When Nb5WC3N3 [P3m1] is calculated with PBEsol, the atomic volume is 11 Å3/atom.
When PdGeSe4 [P2/m] (+1% (100) biaxial strain) is calculated with r²SCAN-L, the theoretical E_gap is 0.0 eV.